Task: estimate the rev-vdW-DF2 result for *CH3NC(CH2)NCH3 + *O → *CH3NC(CH2)NCH2 + *OH on Ru(10-11).
Answer: dTS(C-H), breaking bond 1.40 angstrom, TS H···O distance (bond formation) 1.19 angstrom, modulus of the imaginary harmonic frequency of the transition structure on a rigid slab 1297 1/cm, net charge on the adsorbate at the saddle point (Bader partitioning) -1.35 e and zero-point energy correction to the forward activation energy -0.15 eV

Task: estimate the rev-vdW-DF2 result for the reaction C2H5* + O* → CH3CH* + OH* on Mo(321).
Answer: dTS(C-H), breaking bond 1.45 angstrom, TS H···O distance (bond formation) 1.21 angstrom, modulus of the imaginary harmonic frequency of the transition structure on a rigid slab 1357 1/cm, net charge on the adsorbate at the saddle point (Bader partitioning) -1.47 e and zero-point energy correction to the forward activation energy -0.16 eV

Q: What does rev-vdW-DF2 give for CH3* dissociation to CH2* and H* on the Ir(111) surface at a precoverage of 7.8 CH3 nm⁻² (surface cell area 1.03 nm²)?
A: The dTS(C-H), breaking bond is 1.59 angstrom, the modulus of the imaginary harmonic frequency of the transition structure on a rigid slab is 656 1/cm, the net charge on the adsorbate at the saddle point (Bader partitioning) is -0.16 e and the zero-point energy correction to the forward activation energy is -0.16 eV.